Computed values

When AuSbTe (C2/c) (at T = 300 K) is calculated with r²SCAN+rVV10, the frequency ω at which the normalized cumulative κL reaches 50% is 30 cm-1 and the frequency ω at which the normalized cumulative κL reaches 90% is 56 cm-1. We ran r2SCAN on cubic Hf3N4 (I-43d) and found that its Froehlich coupling parameter of the electron polaron is 0.642, its polaron binding energy for electrons is 49 meV, its m*_pol (electron) is 0.45 m_e, its hole polaron coupling constant (Froehlich alpha) is 0.881, its polaron binding energy for holes is 67 meV and its polaron mass for holes is 1.0 m_e.